Crystal  Space group  Method  Result
triclinic hilgardite (Ca2B5O9Cl·H2O)  P1  r²SCAN  elastic tensor component C44 25.2 GPa; elastic tensor component C55 59.5 GPa; elastic tensor component C66 71.6 GPa; elastic tensor component C14 -0.2 GPa; elastic tensor component C15 0.4 GPa; elastic tensor component C16 -13.8 GPa
K2NaInSb2  Cmce  r²SCAN+rVV10  hole effective mass along c 0.47 m_e; hole effective mass along [100] 0.62 m_e; m_h* (∥ b) 48 m_e
RbIn2TiBr6  P-1  r²SCAN+U+rVV10 shifted to the HSE06 gap  calculated absorption onset relative to the band gap 0.29 eV; direct absorption edge (α = 10 μm⁻¹) 3.86 eV; linear absorption coefficient (direct transitions, 589 nm) 0.00 per μm; theoretical maximum power conversion efficiency of a 0.5 μm thick solar cell from direct absorption 7.9 %
Pd9In2Bi  P4/mmm  r²SCAN  elastic tensor component C11 187 GPa; elastic tensor component C12 142 GPa; elastic tensor component C13 137 GPa; elastic tensor component C33 187 GPa; elastic tensor component C44 64.6 GPa; elastic tensor component C66 65.5 GPa
CaNi3ZnAl  P2/m  r²SCAN  Re ε_r at 633 nm wavelength -5.7; ε″(633 nm) 16
Cs4RbReO6  C2/m  r²SCAN  average electron effective mass 0.93 m_e
Sc12Ni6Bi  Im-3  r²SCAN  L* 78; a* (CIELAB colour) -2; b* 4; CIELAB chroma C* 4
Cs2NbBr4F2  C2/m  r²SCAN+rVV10  electron effective mass along b 16 m_e; m_e*[100] 20 m_e
Ce2Fe2O5S2  I4/mmm  r²SCAN  shortest Fe–O bond length 1.76 Å; shortest Ce–O bond length 2.33 Å; shortest Ce–S bond length 2.93 Å
K3BS3  P21/c  r²SCAN+rVV10 shifted to the HSE06 gap  direct absorption edge (α = 1 μm⁻¹) 3.83 eV; calculated absorption onset relative to the band gap 0.11 eV; direct absorption edge (α = 10 μm⁻¹) 4.61 eV; linear absorption coefficient (direct transitions, 589 nm) 0.00 per μm; theoretical maximum power conversion efficiency of a 0.5 μm thick solar cell from direct absorption 0.2 %
Rb2NaTiOF5  I4mm  r²SCAN  distance to the convex hull 0.0 meV/atom; cohesive energy per atom 4.76 eV atom⁻¹; volumetric mass density 3.86 g/cm^3
NH4YbCl3  R3  r²SCAN  in-plane (ab) electron effective mass 0.47 m_e; electron effective mass m_e* along the c direction 0.45 m_e
Ba(ClO3)2  Fdd2  r²SCAN  elastic tensor component C11 48.6 GPa; elastic tensor component C12 22.2 GPa; elastic tensor component C13 24.6 GPa; elastic tensor component C22 61.9 GPa; elastic tensor component C23 26.0 GPa; elastic tensor component C33 37.7 GPa
α-Zn3(PO4)2  C2/c  r²SCAN shifted to the HSE06 gap  direct absorption edge (α = 1 μm⁻¹) 6.49 eV; calculated absorption onset relative to the band gap 0.92 eV; direct absorption edge (α = 10 μm⁻¹) 7.22 eV; linear absorption coefficient (direct transitions, 589 nm) 0.00 per μm; theoretical maximum power conversion efficiency of a 0.5 μm thick solar cell from direct absorption 0.0 %
GaV3O9  C2/c  r²SCAN  average electron effective mass 4.30 m_e
Mg3ZnO4  Pm-3m  r²SCAN  DOS effective mass m_d* of the conduction band 0.30 m_e; effective density of states at the conduction band edge at 300 K 4.2e+18 cm⁻³; energy difference between the first and second conduction bands 3.91 eV; valence-band hole effective mass 0.92 m_e; valence band DOS mass 6.5 m_e; N_v at 300 K 4.2e+20 cm⁻³